NiCo₂Te₆ (P3̄1m, No. 162); vdW-DF (remark: doubtful: the k-mesh, or the interpolation on it, may be too coarse); electronic density of states near the Fermi level (within about 0.2 eV) 0.523 states/eV per atom
Sn₂PdLa₈ (C2/m, No. 12), (001) surface, d_slab = 6.4 Å; HSE06 (remark: doubtful: it includes the strain energy of another functional's geometry); surface energy σ 0.84 J/m^2
CoRh₄ (I4/m, No. 87), neutral Co vacancy (V_Co), in the cobalt-rich limit, using a cell of 30 atoms; HSE06 (remark: doubtful: it includes the strain energy of another functional's geometry); E_f 2.20 eV
Pt₃Ru₂ (R3̄m, No. 166), (101̄1) surface, d_slab = 4.7 Å; r2SCAN; electronic density of states near the Fermi level (within about 0.2 eV) 1.459 states/eV per atom
ordered Cs₀.₆Rb₀.₄I, (100)-cut slab, around 8 Å thick, {211} surface in the parent cubic setting; sX-LDA; conduction band minimum below the vacuum level 2.10 eV
Pd₃Pt₄Sb (C2/m, No. 12), Pb dopant on a Sb site (Pb_Sb), 1-in-4 replacement; HSEsol (remark: doubtful: the k-mesh, or the interpolation on it, may be too coarse); electronic density of states near the Fermi level (within about 0.4 eV) 0.677 states/eV per atom
Ni₃Ta (P6₃/mmc, No. 194), (101̄0) surface, d_slab = 8.8 Å; LDA (VWN) (remark: doubtful: it includes the strain energy of another functional's geometry); surface energy σ 2.79 J/m^2
InNb₄Te₄Se₄ (F4̄3m, No. 216); BEEF-vdW (remark: doubtful: it includes the strain energy of another functional's geometry); heat of formation -0.59 eV per atom